DFT results

- 4H-CSi, Hf_C, 4H structure, neutral defect, hafnium relaxed away from the hexagonal carbon site, resembling an interstitial-vacancy complex: HSE06 (partly with r2SCAN force constants) + T-matrix (remark: not checked against measurements; from a small supercell, whose images affect the defect strongly) phonon-scattering resonance frequency f_res 3.2 THz
- C in Fd-3m, Pt on C's site, charge +2: r2SCAN + T-matrix (remark: not checked against measurements) phonon-scattering resonance frequency f_res 4.8 THz